DFT results

With MACE-MPA-0+D3(BJ) (machine-learned potential), we obtain for ZrHfS6 [Pm, no. 6] an energy of mixing from HfS3 and ZrS3 in the P21/m structure of 0.708 meV/atom.